First-principles data

## freestanding ZrO2 membrane with (001) faces and 6 cation layers, derived from the polar oIII polymorph (Pca2_1), polar axis along c, 1×2 cell of 53 Å² with 1 Ca on Zr sites in the middle layers, 1 O vacancy, and 2 each of OH⁻ added on the positive face and H⁺ on the negative face
r²SCAN on r²SCAN+rVV10 geometries results
remark: not checked against measurements; includes a rearrangement of a face
solution energy (taking up rock-salt CaO and giving off monoclinic ZrO2): -0.122 eV per Ca

## free-standing (0001)-cut membrane of corundum-structured Al2O3 (R-3c) comprising 7 cationic layers, 4.8 × 4.8 × 13.0 Å indexing cell, p(2×2), bare, 2 Ca_Al with 1 V_O per 78 Å² cell, dopants away from both surfaces in the middle layers
r²SCAN on r²SCAN+rVV10 geometries results
remark: not checked against measurements; includes a lasting rearrangement of the host
solution energy (taking up rock-salt CaO and giving off corundum): 2.258 eV per Ca
magnitude of the change on doping in the vacuum-level step: 0.43 eV